r²SCAN predicts that $\mathrm{Cd_{Nb}}$ in NbSi$_2$ (P6$_2$22, #180) has a Bader charge of Cd of 0.26 e, a magnetic moment of Cd of 0 μB, a relaxation volume of 6.2 Å³, a shortest Cd-Si distance of 2.70 Å and a shortest Cd-Nb distance of 3.24 Å. r²SCAN molecular dynamics predicts that the recoil ejection of TiCl4 from the surface of initially bare TiN(100), then modified (N replaced by 3 Cl: 2.8 per nm²) (kick along the outward normal to the group TiCl4 as a whole with ligands that it shared with its neighbours, which has 1 Ti-N and 4 Cl-Ti bonds to the surface and whose Ti lies 0.48 Å below the highest atom, 0.71 nm² cell at 0 K, one trajectory after a recoil of 8.415 eV) has a gain in potential energy (at 19.22 fs) of 1.96 eV, a gain in potential energy (at 41.68 fs) of 3.95 eV, a gain in potential energy (at 66.94 fs) of 5.25 eV, a gain in potential energy (at 100.62 fs) of 5.97 eV and a gain in potential energy (at 139.92 fs) of 4.98 eV. binary-encounter-Bethe (BEB) theory on G0W0 levels//ωB97X-D3(BJ) predicts that gaseous TaF2(OH) (name: difluoro(hydroxo)tantalum) (remark: not checked against measurements) has a total electron-impact ionization cross section at 8 eV of 0.245 Å², a total electron-impact ionization cross section at 10 eV of 0.881 Å², a total electron-impact ionization cross section at 12 eV of 1.42 Å², a total electron-impact ionization cross section at 15 eV of 2.14 Å², a total electron-impact ionization cross section at 20 eV of 3.81 Å² and a total electron-impact ionization cross section at 30 eV of 6.36 Å². r²SCAN gives a Ga atom (bonded to 4 O; 3.36 Å from the defect) at an O vacancy (charge +2; the missing O was bonded to 2 Ga and 1 Zn; nearest metals Ga at 1.7 Å, Ga at 2.0 Å, Zn at 2.3 Å, Ga at 2.6 Å and Ga at 2.7 Å) in amorphous GaZnO_x (Ga/Zn = 1/1) (remark: such values missed their lab check; a learned potential made the glass) a quadrupole coupling C_Q of ⁷¹Ga of -24.2 MHz and a field-gradient asymmetry η of 0.85. HSE06 predicts that S on O's site next to a vacancy of O in β-Ga2O3 (C2/m) (on the O site with 3 Ga neighbours at a mean 1.91 Å and the O site with 3 Ga neighbours at a mean 1.87 Å, net spin 1 μB at charge +1 and 0 μB at charge 0, in a metastable form at charge +1) (remark: one charge is never the lowest (negative U); the host also self-traps holes; such energies were too low in their lab check) has a vertical emission energy if radiative (hole capture at charge 0) of 0.89 eV and a vertical photoionization energy (hole release from charge +1) of 3.23 eV. r²SCAN predicts that a Zn atom (neighbours O at 1.91, 1.98, 2.02 and 2.10 Å; nearest metal In at 2.91 Å; 2.51 Å from the defect) at an O vacancy (charge +2; the missing O was bonded to 1 In and 3 Zn; nearest metals Zn at 2.5 Å, In at 2.8 Å, Zn at 2.9 Å, Zn at 3.0 Å and Zn at 3.1 Å) in amorphous InZnO_x (In/Zn = 1/2) (remark: not checked against measurements; a learned potential made the glass; without the cell's charged background, about 0.2 eV higher per unit of positive charge; with the core hole its sign may differ) has an initial-state Zn 1s binding-energy shift (relative to its element's mean in the defect-free film) of 0.53 eV and an initial-state Zn 1s binding-energy shift (relative to the same atom without the defect) of 0.63 eV. r²SCAN predicts that the $\mathrm{O_{i}}$–$\mathrm{Ti_{In}}$ center in bixbyite In$_2$O$_3$ (charge -1, C1 symmetry, local vibrational mode: the 2nd highest of 4, mostly of atoms other than the defect's O) has a share of the mode's kinetic energy (on an O 2.44 Å from the defect's O) of 0.42, a share of the mode's kinetic energy (on an O 2.48 Å from the defect's O) of 0.25, a share of the mode's kinetic energy (on the defect's O) of 0.07, a share of the mode's kinetic energy (on a nearby O) of 0.04, a share of the mode's kinetic energy (on an O 2.38 Å from the defect's O) of 0.04 and a share of the mode's kinetic energy (on a Ti 1.79 Å from the defect's O) of 0.03. LAK on r²SCAN geometries predicts that an O atom (bonded to 1 In, 1 Ga and 1 Zn; 2.78 Å from the defect) at interstitial H (charge -1; as H on metal; nearest metals Ga at 1.6 Å, Zn at 2.4 Å, Ga at 2.8 Å, Zn at 2.9 Å and Ga at 3.0 Å) in amorphous indium gallium zinc oxide with an atomic ratio of In:Ga:Zn = 1:4:1 (remark: such values missed their lab check; a learned potential made the glass; usually not the lowest form at this charge) has a quadrupole coupling C_Q of ¹⁷O of 4.92 MHz. DD-r²SCAN gives the $\mathrm{Li_{i}}$–$\mathrm{Li_{Zn}}$ center in B4 ZnO (in its lowest form at each charge) (remark: not checked against measurements) a relaxation volume (charge 0) of 2.1 Å³, a slope of the formation energy with tensile biaxial strain in the (001) plane (charge 0) of -20 meV/%, a slope of the formation energy with tensile strain under uniaxial stress along [100] (charge 0, minimum over orientations) of -11 meV/% and a slope of the formation energy with tensile strain under uniaxial stress along [100] (charge 0, maximum over orientations) of 6 meV/%. HSE06 gives the $\mathrm{Zr_{Hf}}$–$\mathrm{In_{Hf}}$ center in monoclinic HfO$_2$ (charge +1, spin 1, about C1 symmetry, nucleus: O with 3 Hf at 2.10 to 2.15 Å and 1 O at 2.32 Å, 5.05 Å from the atom with the most spin) a principal ¹⁷O hyperfine value (smallest in size) of 1.53 MHz, a principal ¹⁷O hyperfine value (middle in size) of 2.02 MHz, a principal ¹⁷O hyperfine value (largest in size) of -77.6 MHz and a core-polarization part of the isotropic ¹⁷O hyperfine coupling of 22.6 MHz. DD-PBE0 predicts that O_i defect in amorphous Ga-Zn oxide, cation ratio Ga:Zn = 1:5 (at a site where it rests at charge 0 as a peroxide ion, with O bonded to Zn at 2.02 Å, Zn at 2.03 Å, Zn at 2.10 Å, and O bonded to Zn at 1.96 Å, Zn at 2.16 Å, Fermi level at the conduction band minimum, against ½O2) (remark: a learned potential made the glass; not checked against measurements, and a related check on crystals missed; one site in one model) has a formation energy (charge 0) of 0.80 eV. r²SCAN+rVV10 gives the reaction Si-C + HBr → Si-Br + H-C of one molecule with one Si-C bond in carbon-bridged OSG (SiCOH) with bridging CH$_2$:O = 1:3 (model Si$_{32}$C$_{16}$O$_{48}$H$_{32}$) (at one 1.87 Å bond picked for a low transition state, with the attacked Si bonded to 2 O and 2 C, and the leaving C to 2 H and 2 Si at angles of 109°, 110° and 111° to the bond, at the transition state) (remark: the glass is a bond-switching model; the highest of 2 saddles) a distance from the attacked Si to the leaving C of 2.68 Å, a distance from the attacked Si to the molecule's Br of 3.20 Å, a distance from the molecule's Br to the transferred H of 2.90 Å and a distance from the leaving C to the transferred H of 1.12 Å. binary-encounter-Bethe (BEB) theory on G0W0 levels//ωB97X-D3(BJ) predicts that gaseous CF3CH=CF2 (name: 1,1,3,3,3-pentafluoropropene) (remark: not checked against measurements) has a total electron-impact ionization cross section at 100 eV of 10.7 Å², a total electron-impact ionization cross section at 200 eV of 9.76 Å², a total electron-impact ionization cross section at 500 eV of 6.44 Å² and a total electron-impact ionization cross section at 1000 eV of 4.10 Å². HSE06 gives vanadium on the Al site in wurtzite AlN (P6$_3$mc, #186) (charge +1, spin 1/2, about Cs symmetry, nucleus: V with 4 N at 1.87 to 1.91 Å, part of the defect and with the most spin) (remark: not checked against measurements; sensitive to the k-mesh) a quadrupole coupling eQVzz/h of ⁵¹V of -8.52 MHz and a field-gradient asymmetry η of 0.25. r²SCAN predicts that In segregated at the Σ9 (114)[1$\bar{1}$0] symmetric tilt grain boundary in fcc Cu (substituting for Cu 3.6 Å from the boundary plane, one solute atom per 1.08 nm²) (remark: this method missed its lab check) has a segregation energy from a substitutional site in bulk Cu (negative if bound) of -0.21 eV. DD-r²SCAN gives the $\mathrm{V_{Ga}}$–$\mathrm{Mg_{Ga}}$ center in α-GaN (net spin 2 μB at charge 0 and 3 μB at charge -1, in a metastable form at charge 0) (remark: may be a broken-symmetry spin state; the spin is unsure; such values missed their lab check) a vertical emission energy if radiative (electron capture at charge 0) of 1.85 eV, a vertical photoionization energy (electron release from charge -1) of 2.90 eV, a vertical emission energy if radiative (hole capture at charge -1) of 0.79 eV and a vertical photoionization energy (hole release from charge 0) of 1.84 eV. HSE06 on r²SCAN geometries gives an In atom (bonded to 6 O; 3.98 Å from the defect) at an O vacancy (charge 0; the missing O was bonded to 2 In, 1 Ga and 1 Zn; nearest metals Ga at 1.4 Å, In at 2.0 Å, In at 2.2 Å, Zn at 2.6 Å and Ga at 3.2 Å) in amorphous indium gallium zinc oxide with an atomic ratio of In:Ga:Zn = 3:1:1 (remark: such values missed their lab check, which had only other elements; a learned potential made the glass; it may ionize in a larger cell) a quadrupole coupling C_Q of ¹¹⁵In of 224 MHz. PBEsol predicts that the band of the bend of OH bonded to Ga (the higher in wavenumber of 2 such; one mode per cell) at the reacting site after the step O-GaMe2* + H2O → O-GaMe(OH)* + CH4 (earlier: GaMe3 binds at O-H and loses Me as CH4) on amorphous InGaZnO$_4$ surface carrying 6.9 × 10¹⁴ OH/cm² (1.2 nm² cell) (remark: not checked against measurements; one small patch, and a learned potential made the glass; the product may have lower forms; rough, from few k-points) has an infrared intensity (per cell, summed over both in-plane directions) of 200 km/mol. transition-state theory on HSE06-D3(BJ)//r²SCAN+rVV10 with a CCSD(T) cluster correction predicts that the etch step (*N)3Si(NH2) + HCl(g) → (*N)3SiCl + NH3(g) (HCl replacing NH2) on β-Si$_3$N$_4$(10$\bar{1}$0) slab capped with 4.5 NH$_2$/nm² and 4.5 NH/nm² (1.32 nm² cell) (remark: r2SCAN+rVV10 missed its lab check on barriers; a higher saddle may lie on the way; a lower path may exist; the saddle covers only a later part of the step) has a log10 of the rate of crossing the barrier in s⁻¹ (from the gas at 1 Torr, per free site, 600 °C) of 0.8. r²SCAN+rVV10 gives h-BN-like ZnO with 16.7% Ca substitution on the cation sublattice, layers constrained to be planar (stress-free, one quasi-random Zn40Ca8O48 cell) (remark: not checked against measurements) a lattice constant a of 3.491 Å and a lattice constant c of 4.522 Å. r²SCAN+rVV10 predicts that wurtzite AlN with Sr on 25% of the cation sites and Zr on 25% of the cation sites (stress-free, one quasi-random Al24Sr12Zr12N48 cell, lowest unconstrained path found for polarization reversal in 48 formula units) (remark: not checked against measurements; the path passes a structure below both polar states) has a switching barrier of 15.1 meV per formula unit. transition-state theory on HSE06-D3(BJ)//r²SCAN+rVV10 with a ωB97M-V cluster correction predicts that the reaction Br* + H* → HBr(g) (recombinative desorption) at the two atoms of one dimer (Ge-Br and Ge-H) on 2×1-reconstructed Ge(001), otherwise Cl-terminated (2.56 nm² cell) (remark: r2SCAN+rVV10 missed its lab check on barriers; the products lie above the transition state) has a log10 of the rate constant of crossing the barrier in s⁻¹ (300 °C) of -1.9, a log10 of the rate constant of crossing the barrier in s⁻¹ (400 °C) of 0.3 and a log10 of the rate constant of crossing the barrier in s⁻¹ (500 °C) of 2.0. r²SCAN with HSE06 band edges gives vanadium on the W site in WO$_3$ (P2$_1$/c, #14) (remark: less sure for a partly filled d or f shell; the host's gap is unsure; this method missed its lab check) a transition level above valence band (+3/+2) of 0.76 eV and a transition level below conduction band (+3/+2) of 2.34 eV. rev-vdW-DF2//r²SCAN+rVV10 gives the reaction Ga* + 3 F* + 2 SiBr4(g) → GaFBr2(g) + 2 SiFBr3(g) at the added Ga atom (originally bonded to 6 F) on GaF$_3$(01$\bar{1}$2) with one added GaF$_3$ unit (2.01 nm² cell) (remark: r2SCAN+rVV10 missed its lab check on which materials etch) an overall reaction energy per atom removed of 0.14 eV. HSE06 on r²SCAN geometries predicts that an In atom (bonded to 6 O; to 5 O without the defect; 2.45 Å from the defect) at interstitial H (charge +1; as a hydroxyl; nearest metals Ga at 2.3 Å, Ga at 2.4 Å, In at 2.5 Å, Ga at 3.0 Å and In at 3.0 Å) in amorphous InGaO_x (In/Ga = 1/2) (remark: such values missed their lab check, which had only other elements; a learned potential made the glass) has a quadrupole coupling C_Q of ¹¹⁵In of -221 MHz. LAK on r²SCAN geometries predicts that an In atom (bonded to 6 O; 3.43 Å from the defect) at an O vacancy holding two H (charge 0; as two H on metals; the missing O was bonded to 1 In and 2 Ga; nearest metals Ga at 2.0 Å, Ga at 2.1 Å, In at 2.4 Å, In at 2.9 Å and Ga at 3.6 Å) in amorphous InGaO_x (In/Ga = 2/1) (remark: such values missed their lab check, which had only other elements; a learned potential made the glass) has a quadrupole coupling C_Q of ¹¹⁵In of 198 MHz. HSE06 gives an O vacancy with added Cl near the interface of SiO2 on Si0.75Ge0.25(001) strained to Si (0.3 Å into the Si0.75Ge0.25 from interface 1) (remark: one site in one model; shallow levels aren't counted) a stable charge with the Fermi level at the VBM of Si0.75Ge0.25 of 1 e and a stable charge with the Fermi level at the CBM of Si0.75Ge0.25 of -1 e. PBE0-D3(BJ) on a saddle from the learned potential OrbMol-v2 gives the gas-phase abstraction SiH2Cl2 + F → SiHCl2 + HF (remark: not checked against measurements; DFT didn't confirm this saddle) a transition-state electronic energy relative to the separated reactants (doublet path) of -3.9 kJ/mol. HSE06+D3(BJ) predicts that an interstitial H atom close to the interface of amorphous Al$_2$O$_3$ with single-layer MoS$_2$ (5.7 Å into the amorphous Al2O3 from interface 2, bonded to 1 O at charge +1, bonded to 2 Al at charge -1, Fermi level at the VBM of monolayer MoS2, against H2 molecules) (remark: one site in one model; not checked against measurements) has a formation energy (charge 0) of 2.23 eV and a formation energy (charge -1) of 2.56 eV. r²SCAN on r²SCAN+rVV10 geometries predicts that the reaction La-O + NH3 → La-NH2 + H-O of one molecule with one La-O bond in La$_2$Si$_2$O$_7$ in the amorphous state (at one 2.68 Å bond picked as typical, with the attacked La bonded to 7 O, and the leaving O to 1 Si and 3 La at angles of 88°, 102° and 105° to the bond) (remark: barely checked against measurements; a learned potential made the glass; other bonds change too; probably about 0.2 eV too low, to judge by coupled cluster on molecules; the search is unsure in glasses with a metal; a higher saddle may lie on the way) has an activation barrier (from the molecule's lowest state beside the bond) of 0.84 eV. optB88-vdW on rev-vdW-DF2 geometries predicts that an ordered monolayer of the carboxylic acid C9H18O2 (R-COOH → RCOO* + ½ H2, R = octyl) on pristine Ta-terminated θ-TaN (0001) surface (4.48 molecules per nm², 1 per cell) (remark: this kind of calculation missed its lab check; such changes were mostly too negative; noisy by about 0.05 eV; a carboxylate has bent over, and binds through its carbon too) has a change in work function on coating of -2.31 eV. LC-ωPBE-D3(BJ)/SMD//B3LYP-D4 predicts that neutral Si–N bond hydrolysis in SiF$_3$–N(CH$_3$)$_2$ (SiCN cluster model) in water (3 further explicit waters, in pure water, associative path) (remark: this method missed its lab check) has a Gibbs energy of the product complex relative to the separated reactants (25 °C) of -103.2 kJ/mol.